DFT results

[DFT-LDA] LaPdIn2 [Fm-3m] (remark: doubtful: the cell and its end members may not have kept one structure): excess enthalpy over a mechanical mixture of Pm-3m PdIn and Pm-3m LaIn = 55.62 meV per atom